According to r2SCAN meta-GGA, Nb solute at the Σ17 (530)[001] symmetrical tilt GB in bcc Mo (solute on the Mo site 3.6 Å away from the interface plane, boundary area of 0.87 nm² per solute atom) (remark: this method missed its lab check) has an energy of the segregated solute minus that of the solute on a substitutional site in bulk Mo of 0.12 eV.